GGA-PBE predicts that SrSn3Te4 (Pm-3m) has a mass per unit volume of 5.771 g/cm^3, a ⟨d_NN⟩ of 3.250 Å, an a-axis length of 6.499 Å and a mean distance d_avg of the 6 nearest atoms from the Sr site of 3.250 Å.
GGA-PBE gives ScGaN2 (No. 123) a mass per unit volume of 5.496 g/cm^3, a ⟨d_NN⟩ of 2.203 Å, an a-axis length of 3.115 Å, a unit-cell edge length c of 4.443 Å and a mean distance d_avg of the 6 nearest atoms from the Ga site of 2.209 Å.
GGA-PBEsol gives CdPbO3 (Pm-3m) a mass per unit volume of 8.370 g/cm^3, a ⟨d_NN⟩ of 2.262 Å, an a-axis length of 4.178 Å and a mean distance d_avg of the 12 nearest atoms from the Cd site of 2.954 Å.
GGA-PBEsol gives ZrSiC2 (No. 156) (P3m1 chemical order, 25% hetero-pairs) a mass per unit volume of 4.515 g/cm^3, a ⟨d_NN⟩ of 1.979 Å, an a-axis length of 3.322 Å and a unit-cell edge length c of 22.06 Å.